A (010) slab of Ga₂In₂STe₅ (Cm, #8) (4.2 Å film) was studied in PET-OMat-S (machine-learned potential), where its surface energy equals 0.14 J/m².
A (110) slab of AlOsMoLi (F4̄3m, #216) (4.3 Å film) was studied in vdW-DF-cx (remark: doubtful: it includes the strain energy of another functional's geometry), where its surface energy equals 2.50 J/m².
Within AM05, a (112̄0) slab of AlGa₃PAs₃ (P3m1, #156) (9.9 Å film) (remark: doubtful: it includes the strain energy of another functional's geometry) is found to have a surface energy of 0.62 J/m².
Within vdW-DF3-opt2, the (100) surface of MgPt2Al (I4/mmm) (4.1 Å film) (remark: doubtful: it includes the strain energy of another functional's geometry) is found to have a surface energy of 1.51 J/m².
A (112̄0) slab of Mo₂Zr₂C₃ (R3m, #160) (7.9 Å film) was studied in vdW-DF3-opt1 (remark: doubtful: it includes the strain energy of another functional's geometry), where its surface energy equals 2.77 J/m².
A (100) slab of AgCl (silver chloride) (P4₂/mnm, #136) (7.1 Å film) was studied in PBEsol+D3(BJ) (remark: doubtful: it includes the strain energy of another functional's geometry), where its surface energy equals 0.19 J/m².
A (100) slab of ZnCdMg₂Se₄ (I4̄2m, #121) (5.9 Å film) was studied in GGA-PBEsol, where its surface energy equals 1.01 J/m².
The (110) surface of RuIr4Co3 (P4/mmm) (9.3 Å film) was studied in GGA-PBEsol (remark: doubtful), where its surface energy equals 3.29 J/m².
A (311) slab of antifluorite dicalcium stannide (11.3 Å film) was studied in BEEF-vdW (remark: doubtful: it includes the strain energy of another functional's geometry), where its surface energy equals 0.94 J/m².
The (101) surface of Mg2Pt (I4/mcm) (10.5 Å film) was studied in r2SCAN+SOC, where its surface energy equals 1.24 J/m².
Within HSE, a (100) slab of InZrSc (I4mm, #107) (8.2 Å film) (remark: doubtful: it includes the strain energy of another functional's geometry) is found to have a surface energy of 1.63 J/m².
A (001) slab of Ti₄MgN₅ (Immm, #71) (14.9 Å film) was studied in HSE (remark: doubtful: it includes the strain energy of another functional's geometry), where its surface energy equals 3.14 J/m².